PaK2RbS4 [P2/m] was studied in r2SCAN+rVV10, where its distance to the convex hull equals 54 meV/atom, its crystal binding energy relative to isolated atoms equals 4.42 eV/atom, its mass density equals 3.69 g/cm3 and its heat of formation with spin-orbit effects included equals -1.693 eV/atom.
thorium germanide (Th$_{3}$Ge$_{2}$) [P4/mbm, #127] was studied in r2SCAN, where its width of the hyperbolic region equals 0.00 eV and its ⟨ε$_{2}$^inter⟩ (800–2500 nm) equals 47.
Ag$_{4}$ZnAl intermetallic [Cmmm, #65] was studied in r2SCAN, where its ε$_{1}$ at 633 nm equals -13 and its absorptive part ε$_{2}$ of the complex permittivity for 633 nm light equals 5.2.
InIBr [C2, #5] was studied in r2SCAN, where its r²SCAN bandgap excluding SOC equals 2.37 eV.